Platinum in an interstitial position in zinc blende gallium arsenide in F4̄3m, No. 216 (charge +1, spin 1/2, about C1 symmetry, nucleus: As with 4 Ga at 2.46 to 2.54 Å and 1 Pt at 2.62 Å, 4.28 Å from the atom with the most spin) was studied in r2SCAN on HSE06 geometries, where its eQV_zz/h at the ⁷⁵As nucleus equals 63.8 MHz and its Voronoi spin population of the atom equals 0.041 electrons.